Computed values

compound, space group, functional, remark, largest atomic moment [μB], magnetisation [T], size of the spin polarisation at Fermi level [%]
FeIn2SnO6, "R3, #146", r²SCAN, the magnetic order is undecided, 3.44, 0.00, 0.00